First-principles data

[r2SCAN] Ti2Mo2C3 (C2/m): intrinsic London penetration depth from r²SCAN, with any correction for spin-orbit coupling = 57 nm, ξ_0 (clean limit) = 2574 nm, r2SCAN λ⟨ω²⟩ with spin-orbit correction where applied = 715 meV², r2SCAN logarithmically averaged phonon energy ħω_log, with the spin-orbit coupling correction if any = 32.3 meV